With LDA on r²SCAN+rVV10 geometries, we obtain for a short-circuited Mo(110)/Hf$_{0.5}$Zr$_{0.5}$O$_2$(001)/Mo(110) capacitor with a polar Pca2_1 film (8 cation planes thick, ordered alloy, bcc Mo strained to fit the film, single domain, polarization counted from cubic fluorite, with Ge in place of all the outermost cations at its top interface) (remark: not checked against measurements; an interface reacted) an interface-averaged electron Schottky barrier in the up-polarized state minus that in the down-polarized state of -0.72 eV and an energy difference between the two polarisation directions (upward minus downward) of -0.30 J/m².